Simulation summary

MACE-MPA-0+D3(BJ) (machine-learned potential) gives BaSrLu2Se6 in Cm (remark: without LO-TO splitting) a highest-frequency Γ mode without LO–TO splitting of 226 cm^-1.

optB88-vdW gives orthorhombic IrCr₂ in Cmcm an electronic density of states near the Fermi level (within about 0.2 eV) of 1.242 states/eV per atom.

r2SCAN+D3(BJ) gives monoclinic YNa₂AsO₄ in P2/m an average volume per atom of 12.7 A^3/atom.

PET-OMat-S (machine-learned potential) gives rhombohedral AuSr₂As in R-3m an elastic tensor component C44 of 23.04 GPa, a Poisson's ratio (Hill) of 0.243, a longitudinal sound velocity v_l (polycrystalline) of 3.059 km/s, a S-wave velocity of the polycrystalline material of 1.782 km/s and a Debye temperature derived from elastic moduli of 182.8 K.

EAM (force field) predicts that L12 Al₃Ti (remark: without LO-TO splitting) has a highest-frequency Γ mode without LO–TO splitting of 390 cm^-1.

AM05 predicts that PbTiSe3 in P-1 has an electronic density of states near the Fermi level (within about 0.4 eV) of 0.326 states/eV per atom.

hybrid DFT (HSE06) predicts that tetragonal W₂TiZrSi₂ in P4mm has a formation energy from the elements of -0.50 eV/atom.

hybrid DFT (HSE06) gives triclinic Cs₂H₂TeSe in P1 a largest normal-mode wavenumber at the simulation cell's Brillouin-zone center of 2386 cm^-1.

DFT (PBEsol) gives monoclinic Nb₃Ta₃As₃Sb₂P in C2 (at a pressure of 6 GPa) a lowest q = 0 optical phonon frequency ν_opt (minus sign if imaginary) of 84.15 cm^-1.

LDA+U gives Ti3TaC in Pm-3m an average volume per atom of 14.9 A^3/atom.

r2SCAN+D3(BJ)-ATM predicts that cubic YK₂O₆Br in Fm-3m has an effective mass of electrons of 0.56 m0.

BEEF-vdW gives Y2ZrP3 in I4/mmm a computed band-gap energy of 0.00 eV.

DFT (PBEsol) gives orthorhombic TiHfGe₄ in Amm2 (under biaxial strain of +1.2% in the (001) plane) (remark: without LO-TO splitting) a highest-frequency Γ mode without LO–TO splitting of 248 cm^-1.

DFT (r2SCAN) gives rhombohedral HfMnF₆ in R-3 an average volume per atom of 17.2 A^3/atom.

r2SCAN+D3(BJ) gives Bi3InS6 in R3m (+4.5% biaxial strain in the (0001) plane, other dimensions held) (remark: without LO-TO splitting) a highest-frequency Γ mode without LO–TO splitting of 246 cm^-1.

r2SCAN+SOC gives orthorhombic GaCa₂Si₃ in Pmm2 a formation energy from the elements of -0.44 eV/atom.